Computed values

ZrSnC₂ [P3m1], neutral Zr monovacancy (site 3 of 4), 48-atom cell
functional: r²SCAN+D3(BJ)-ATM
remark: doubtful: the moment doesn't fit the electron count, so bands are partly filled on this k-mesh
total magnetization of the cell: 0.659 μ_B
maximum spin magnetic moment on a single atom: 0.155 μ_B

zinc oxide [P4₂/mnm], N-on-O substitution, under +3% of biaxial strain in the (001) plane, 1 in 16
functional: r²SCAN+rVV10
remark: doubtful
total magnetization of the cell: 0.976 μ_B

HfWTi₂O₈ [Cmm2], In-on-Ti substitution (site 2 of 2), 1 in 4
functional: r²SCAN
total magnetization of the cell: 0.986 μ_B
maximum spin magnetic moment on a single atom: 0.229 μ_B

phenacite-type germanium nitride, neutral N monovacancy (site 2 of 2), 28-atom cell
functional: DFT-LDA
remark: doubtful
total magnetization of the cell: 0.407 μ_B
maximum spin magnetic moment on a single atom: 0.087 μ_B

GaAlN2 [R3m], Cd substituting for Al, 1 in 7
functional: GGA-PBEsol
total magnetization of the cell: 1 μ_B
maximum spin magnetic moment on a single atom: 0.225 μ_B

scandium aluminate [R3m], Ti-on-Sc substitution, 1 in 7
functional: PBEsol+U
total magnetization of the cell: 1 μ_B
maximum spin magnetic moment on a single atom: 0.889 μ_B

Hf2ZrSe6 [P-3m1], neutral Zr vacancy, 36-atom cell
functional: PBE+D3(BJ)
remark: doubtful: the moment doesn't fit the electron count, so bands are partly filled on this k-mesh
total magnetization of the cell: 1.751 μ_B
maximum spin magnetic moment on a single atom: 0.182 μ_B

Hg₃Al₂S₆ [R3], Sn-on-Al substitution (site 1 of 2), 1 in 6
functional: RPBE
total magnetization of the cell: 0.999 μ_B
maximum spin magnetic moment on a single atom: 0.214 μ_B

MoSTe [P-3m1], N-on-S substitution, under -0.8% of biaxial strain in the (0001) plane (on the ordered crystal's own axes), 1 in 8
functional: DFT-LDA
remark: doubtful
total magnetization of the cell: 0.000 μ_B
maximum spin magnetic moment on a single atom: 0.000 μ_B

β-lithium phosphate [Pmn2₁], Sn-on-P substitution, 1 in 4
functional: r²SCAN
total magnetization of the cell: 1 μ_B
maximum spin magnetic moment on a single atom: 0.151 μ_B

tetragonal barium titanate, neutral Ba monovacancy, under -2.4% of biaxial strain in the (001) plane, 30-atom cell
functional: GGA-PBE
remark: doubtful
total magnetization of the cell: 0.221 μ_B
maximum spin magnetic moment on a single atom: 0.138 μ_B

Ge₅SiN₈ [I-4], Bi-on-Ge substitution (site 2 of 2), 1 in 10
functional: GGA-PBE
remark: doubtful: the moment doesn't fit the electron count, so bands are partly filled on this k-mesh
total magnetization of the cell: 0.778 μ_B
maximum spin magnetic moment on a single atom: 0.101 μ_B

InGaN2 [R3m], neutral Ga vacancy, 28-atom cell
functional: GGA-PBEsol
total magnetization of the cell: 2.923 μ_B
maximum spin magnetic moment on a single atom: 0.436 μ_B

β-cristobalite silica [I-42d], Ag-on-Si substitution, 1 in 8
functional: DFT-LDA
total magnetization of the cell: 3 μ_B
maximum spin magnetic moment on a single atom: 0.794 μ_B

Li₂BaTa₂O₇ [I4/mmm], neutral Li monovacancy, 24-atom cell
functional: rSCAN
total magnetization of the cell: 1 μ_B
maximum spin magnetic moment on a single atom: 0.144 μ_B

In₄AlPAs₄ [Cm], neutral As monovacancy (site 2 of 4), 30-atom cell
functional: GGA-PBE
remark: doubtful
total magnetization of the cell: 0.089 μ_B
maximum spin magnetic moment on a single atom: 0.011 μ_B

β-K2CO3 [C2/c], B substituting for C, 12.5% B
functional: GGA-PBEsol
total magnetization of the cell: 0.996 μ_B
maximum spin magnetic moment on a single atom: 0.184 μ_B

Sc₂BiO₄Cl [P4/mmm], P-on-O substitution, 6.25% P
functional: GGA-PBEsol
total magnetization of the cell: 1 μ_B
maximum spin magnetic moment on a single atom: 0.263 μ_B

InAl₂N₃ [Cm], neutral Al monovacancy (site 2 of 4), 36-atom cell
functional: GGA-PBE
total magnetization of the cell: 3.001 μ_B

TiSiC2 [P3m1], N substituting for C (site 6 of 8), 1 in 24
functional: DFT-LDA
remark: doubtful
total magnetization of the cell: 0.000 μ_B
maximum spin magnetic moment on a single atom: 0.000 μ_B

Ge₂SiN₄ [Pm], C-on-N substitution (site 3 of 8), 1 in 16
functional: PBE+D3(BJ)
total magnetization of the cell: 1 μ_B
maximum spin magnetic moment on a single atom: 0.590 μ_B

Ga₂SiO₅ [Pnma], neutral Ga monovacancy (6-fold site), 32-atom cell
functional: GGA-PBE
total magnetization of the cell: 2.999 μ_B
maximum spin magnetic moment on a single atom: 0.532 μ_B

BiSb₃Se₂Te₄, neutral Sb antisite on the Se site (next to 1 Bi and 5 Sb) in a sheet, 20-atom cell
functional: r²SCAN
remark: doubtful
total magnetization of the cell: 0.333 μ_B
maximum spin magnetic moment on a single atom: 0.046 μ_B

BeZnO₂ [I-42d], Au-on-Zn substitution, 1 in 10
functional: r²SCAN
total magnetization of the cell: 1 μ_B
maximum spin magnetic moment on a single atom: 0.421 μ_B

cuprite (cuprous oxide), neutral interstitial H, 24-atom cell
functional: GGA-PBEsol
remark: doubtful: the moment doesn't fit the electron count, so bands are partly filled on this k-mesh
total magnetization of the cell: 0.777 μ_B
maximum spin magnetic moment on a single atom: 0.154 μ_B

wurtzite cadmium sulfide [P6₃mc], Br-on-S substitution, 25% Br
functional: PBE+D3
remark: doubtful
total magnetization of the cell: 0.203 μ_B
maximum spin magnetic moment on a single atom: 0.126 μ_B

In₂Al₃P₅ [Cm], neutral Al monovacancy (site 1 of 2), 30-atom cell
functional: DFT-LDA
remark: doubtful: the moment doesn't fit the electron count, so bands are partly filled on this k-mesh
total magnetization of the cell: 0.731 μ_B
maximum spin magnetic moment on a single atom: 0.179 μ_B

YSc2N3 [Pmmm], C substituting for N (site 2 of 4), 1 in 12
functional: r²SCAN+rVV10
total magnetization of the cell: 1 μ_B
maximum spin magnetic moment on a single atom: 0.342 μ_B

ScBiAl₂O₆ [R3], neutral Sc monovacancy, 40-atom cell
functional: LAK
total magnetization of the cell: 2.998 μ_B
maximum spin magnetic moment on a single atom: 0.246 μ_B

LiPSe₂ [Cc], I-on-Se substitution (2-fold site), under +2.4% of biaxial strain in the (100) plane (on the ordered crystal's own axes), 1 in 16
functional: GGA-PBE
remark: doubtful
total magnetization of the cell: 0.082 μ_B
maximum spin magnetic moment on a single atom: 0.009 μ_B

Mg3ZnO4 [P-42m], neutral Zn vacancy, under -1% of biaxial strain in the (001) plane, 32-atom cell
functional: GGA-PBE
total magnetization of the cell: 2 μ_B
maximum spin magnetic moment on a single atom: 0.304 μ_B

GaAl₆P₇ [Cm], neutral P monovacancy (site 1 of 7), 42-atom cell
functional: GGA-PBEsol
remark: doubtful
total magnetization of the cell: 0.497 μ_B
maximum spin magnetic moment on a single atom: 0.030 μ_B